DFT results

compound	symmetry	theory	result
Rb2CdTiS4	Pmmn	HSE06 hybrid DFT	theoretical minimum direct band gap 2.88 eV; theoretical fundamental gap including spin–orbit effects 2.81 eV
ZnNiSc4	F-43m	r2SCAN meta-GGA	mean atomic volume 19.7 Å3/atom